We ran r²SCAN on the (101) facet of magnesium aluminum tin nitride MgAl3SnN5 (C2221) and found that its surface energy σ is 2.15 J m-2.
We ran r²SCAN+rVV10 on the lithium zinc oxide Li2ZnO2 (P63/mmc) and found that its net spin moment is 0.00 μB/atom.
We ran r²SCAN on the (0001) facet of scandium nickel boride ScNiB3 (P-6m2) (remark: on the second side of (0001), next to Ni) and found that its r2SCAN activation energy for dissociation of adsorbed H2O is 0.43 eV, its transition-state energy E_TS for dissociative adsorption of H2O (r²SCAN) is -0.3 eV and its DFT-r2SCAN energy of side-by-side H2O dissociation products is -1.74 eV.
We ran r²SCAN on the (010) facet of bismuth oxide Bi2O3 (P21212) and found that its E_vac − E_VBM is 5.23 eV.
We ran r²SCAN on Sr8Ca8Y7Ru8O48B (P1) and found that its mass density is 5.10 g/cm^3, its energy relative to competing phases is 37 meV atom⁻¹ and its E_coh is 5.83 eV per atom.
When the (211) surface of ScHfPt2 (Fm-3m) is calculated with r²SCAN, the surface energy σ is 1.47 J m-2.
We ran PBEsol on the strontium gold zirconium oxide Sr16AuZr7O32 (P-1) and found that its K_0 is 120 GPa.
We ran HSE06 on a neutral S vacancy in AlBa2SbS2 (Pnma) (S-rich) and found that its E_form is 3.56 eV.